{"compound": "trigonal Zr6C", "space_group": "P-31m", "method": "r2SCAN meta-GGA", "density of states within about 0.2 eV of the Fermi energy [states/eV per atom]": 0.772, "Voigt–Reuss–Hill shear modulus [GPa]": 55.51, "Hill-averaged Young's modulus [GPa]": 141.4, "second-order elastic constant C11 [GPa]": 183.9, "second-order elastic constant C12 [GPa]": 64.30, "second-order elastic constant C13 [GPa]": 64.31}
{"compound": "monoclinic yttrium sesquioxide", "space_group": "C2/m", "system": "at 10 GPa", "method": "r2SCAN meta-GGA", "50th-percentile optical transition energy [eV]": 9.862}
{"compound": "orthorhombic GaFeMn", "space_group": "Pnma", "method": "r2SCAN meta-GGA", "calculated E_gap [eV]": 0.00}
{"compound": "CdMg3Te4", "space_group": "Pmm2", "method": "r2SCAN meta-GGA", "hole effective mass (harmonic mean over directions) [mₑ]": 0.408, "50th-percentile optical transition energy [eV]": 5.285}